Calculated properties

With GGA-PBEsol, we obtain for V4WIr5 [#123] a ρ_calc of 16.31 g cm⁻³, an average distance from each atom to its closest neighbor of 2.658 Å, a lattice parameter a of 2.729 Å, a c-axis lattice parameter of 18.44 Å and a ⟨d⟩ from the W site to its 12 NNs of 2.738 Å.